formula & space group & method & vibrational free energy (50 K) [meV/atom] & vibrational free energy (100 K) [meV/atom] & vibrational free energy (200 K) [meV/atom] & vibrational free energy (298 K) [meV/atom] & vibrational free energy (600 K) [meV/atom] & vibrational free energy (1000 K) [meV/atom] \\
\hline
tetragonal copper manganese gallium telluride (Cu2MnGaTe4) & #121 & r²SCAN+rVV10 & 23 & 17 & -9 & -46 & -204 & -473 \\
NiAs-type CrSe & P63/mmc & r2SCAN & 26 & 22 & 1 & -32 & -175 & -425 \\
tetragonal As2 Ba2 Cr3 O2 & #139 & r2SCAN & 36 & 33 & 15 & -13 & -139 & -366 \\
hexagonal strontium indium arsenide (SrIn2As2) & #194 & r²SCAN+rVV10 & 23 & 18 & -7 & -43 & -197 & -461 \\
orthorhombic holmium cobalt germanide (HoCoGe) & #62 & r2SCAN & 27 & 23 & 3 & -29 & -170 & -416 \\
monoclinic sodium manganese titanium sulfide (Na2MnTiS4) & #10 & r2SCAN & 35 & 33 & 17 & -9 & -130 & -351 \\
rhombohedral C2 Ca1 Ni1 O6 & #148 & r²SCAN+U & 105 & 103 & 96 & 83 & 12 & -131 \\
monoclinic Mn1 O6 Pt1 Sb1 & #15 & r²SCAN+U & 73 & 72 & 64 & 50 & -27 & -185 \\
tetragonal Al1 Ga1 O6 Te1 & #102 & r2SCAN & 83 & 82 & 77 & 66 & -1 & -144 \\
rhombohedral Ge1 I6 K2 O18 & #148 & r2SCAN & 63 & 60 & 47 & 27 & -72 & -259 \\
monoclinic Bi1 P2 S6 Tl1 & #4 & r2SCAN & 41 & 36 & 15 & -16 & -149 & -384 \\
triclinic bismuth copper fluoride (Bi2CuF12) & #2 & r²SCAN+rVV10 & 49 & 46 & 31 & 8 & -104 & -309 \\